Calculated properties

compound; symmetry; case; theory; result
ordered ZnS₀.₆₂₅Se₀.₃₇₅; P3m1; +2% uniaxial strain along [1-100], other dimensions held; r²SCAN; "nearest-neighbor distance averaged over all atoms 2.368 Å; shortest Se–neighbor distance in the first coordination shell 2.425 Å; maximum first-shell Se–neighbour separation r_max 2.467 Å"
CsF₅Pd₂; Imma; +2.25% biaxial strain in the (001) plane, other dimensions held; PBE; "nearest-neighbor distance averaged over all atoms 2.225 Å; shortest Cs–neighbor distance in the first coordination shell 3.214 Å; maximum first-shell Cs–neighbour separation r_max 3.340 Å"
A-type scandium sesquioxide; -; +3.6% uniaxial strain along [11-20], other dimensions held; PBEsol; "nearest-neighbor distance averaged over all atoms 2.117 Å; shortest Sc–neighbor distance in the first coordination shell 2.054 Å; maximum first-shell Sc–neighbour separation r_max 2.445 Å"
carbon; -; freestanding sheet, +1% biaxial strain in its plane; r²SCAN; "nearest-neighbor distance averaged over all atoms 1.433 Å; height difference Δz between the highest and lowest atoms 0.000 Å; shortest C–neighbor distance in the first coordination shell 1.433 Å; maximum first-shell C–neighbour separation r_max 1.433 Å"